Simulation summary

r2SCAN+rVV10 gives spinel CdAl2O4 in Fd-3m a mass density of 5.24 g/cc, an E$_{hull}$ (compound itself excluded from the hull) of 37 meV per atom and an E$_{coh}$ of 5.63 eV atom⁻¹.

r2SCAN+rVV10 predicts that Bi8Se3 in R-3m has a mass density of 8.91 g/cc, an E$_{hull}$ (compound itself excluded from the hull) of 7 meV per atom, an E$_{coh}$ of 2.78 eV atom⁻¹ and a DOS at E$_{F}$ of 0.06 per eV per atom.